Simulation summary

Crystal; Space group; Case; Theory; Result
tetragonal Cr4AgZnS8; I-4m2; -; r2SCAN; "electronic DOS in a window of about ±0.4 eV centered on the Fermi energy 0.311 states/eV per atom; degree of spin polarisation around E_F 74.50 %; max. atomic spin moment m_s 2.966 μ_B"
tetragonal Pt9AlSn2; P4/mmm; neutral Al_{Sn}, 24-atom supercell; HSE06; electronic DOS in a window of about ±0.4 eV centered on the Fermi energy 0.395 states/eV per atom
WTiO4; I-4m2; F substituting for O (next to 2 Ti and 1 W), 25% F; PBEsol; electronic DOS in a window of about ±0.4 eV centered on the Fermi energy 0.302 states/eV per atom
tetragonal Pt3Au12Ag; P4/mmm; Ga_{Au} (site 4 of 5), on 1 of 24 sublattice sites; r2SCAN; electronic DOS in a window of about ±0.4 eV centered on the Fermi energy 0.278 states/eV per atom
hexagonal Ti4N2PSb; P-6m2; neutral Sb_{P}, 32-atom supercell; r2SCAN; electronic DOS in a window of about ±0.4 eV centered on the Fermi energy 0.483 states/eV per atom
tetragonal HfTi3Pd2; P4mm; neutral v_{Pd} (8-fold site), 24-atom supercell; MS-B86bl; electronic DOS in a window of about ±0.4 eV centered on the Fermi energy 0.823 states/eV per atom
orthorhombic Fe3Pt13; Amm2; neutral v_{Pt} (site 4 of 7), 32-atom supercell; PBEsol; "electronic DOS in a window of about ±0.4 eV centered on the Fermi energy 1.063 states/eV per atom; degree of spin polarisation around E_F -15.11 %; net spin magnetisation per cell 26.13 μ_B; max. atomic spin moment m_s 3.242 μ_B"
orthorhombic CaAu5Ga2; Immm; -; PBEsol; electronic DOS in a window of about ±0.4 eV centered on the Fermi energy 0.377 states/eV per atom
rhombohedral Ca4Pt3; R-3m; -; N12; electronic DOS in a window of about ±0.4 eV centered on the Fermi energy 0.347 states/eV per atom
monoclinic Co5NiAg2; Cm; Au_{Ag} (next to 2 Ag and 11 Co), on 1 of 6 sublattice sites; PBEsol; "electronic DOS in a window of about ±0.4 eV centered on the Fermi energy 1.055 states/eV per atom; degree of spin polarisation around E_F -67.26 %; net spin magnetisation per cell 26.65 μ_B; max. atomic spin moment m_s 1.712 μ_B"
orthorhombic Mn2Zn5Ga; Pbam; Hg_{Ga}, on 1 of 4 sublattice sites; PBEsol; "electronic DOS in a window of about ±0.4 eV centered on the Fermi energy 0.496 states/eV per atom; degree of spin polarisation around E_F -14.05 %; net spin magnetisation per cell 20.03 μ_B; max. atomic spin moment m_s 2.780 μ_B"
MnIrPt2; P4/mmm; neutral Mn-on-Pt antisite, 32-atom cell; OFR2; "electronic DOS in a window of about ±0.4 eV centered on the Fermi energy 0.835 states/eV per atom; degree of spin polarisation around E_F 5.68 %; net spin magnetisation per cell 2.829 μ_B; max. atomic spin moment m_s 3.689 μ_B"
Sr2ZnGa3Al4; P-4m2; -; HSE06; electronic DOS in a window of about ±0.4 eV centered on the Fermi energy 0.196 states/eV per atom
triclinic Sc5SbTe5; P-1; neutral v_{Te} (site 3 of 3), 33-atom supercell; LDA; electronic DOS in a window of about ±0.4 eV centered on the Fermi energy 0.543 states/eV per atom
trigonal NbWAlC; P-3m1; -; HSE12s; electronic DOS in a window of about ±0.4 eV centered on the Fermi energy 0.340 states/eV per atom
hexagonal ScGe3; P63/mmc; -; WC; electronic DOS in a window of about ±0.4 eV centered on the Fermi energy 0.476 states/eV per atom
trigonal Hf2ZrSe2Te4; P3m1; neutral v_{Te} (site 2 of 4), 36-atom supercell; r2SCAN; electronic DOS in a window of about ±0.4 eV centered on the Fermi energy 0.271 states/eV per atom
monoclinic VSn3SSe7; Cm; -; LDA; "electronic DOS in a window of about ±0.4 eV centered on the Fermi energy 0.464 states/eV per atom; max. atomic spin moment m_s 0.000 μ_B"
hexagonal Cu3Sn; P63/mmc; Pd_{Cu}, on 1 of 18 sublattice sites; r2SCAN; electronic DOS in a window of about ±0.4 eV centered on the Fermi energy 0.271 states/eV per atom
monoclinic MnFe2Ni5; C2/m; -; r2SCAN; "electronic DOS in a window of about ±0.4 eV centered on the Fermi energy 0.572 states/eV per atom; degree of spin polarisation around E_F -47.47 %; max. atomic spin moment m_s 3.664 μ_B"
rhombohedral Mg4Au3Bi; R-3m; -; HSEsol; electronic DOS in a window of about ±0.4 eV centered on the Fermi energy 0.242 states/eV per atom
tetragonal Co3RuNi2Ga6; I4mm; -; PBEsol; "electronic DOS in a window of about ±0.4 eV centered on the Fermi energy 0.484 states/eV per atom; degree of spin polarisation around E_F 3.23 %; max. atomic spin moment m_s 0.310 μ_B"
NiB; C2/c; neutral B-on-Ni antisite, 32-atom cell; r²SCAN+rVV10; electronic DOS in a window of about ±0.4 eV centered on the Fermi energy 0.336 states/eV per atom
V5MoFe2; I4/mmm; Co substituting for Fe, 25% Co; optB88-vdW; "electronic DOS in a window of about ±0.4 eV centered on the Fermi energy 0.995 states/eV per atom; degree of spin polarisation around E_F 5.03 %; net spin magnetisation per cell 0.750 μ_B; max. atomic spin moment m_s 0.612 μ_B"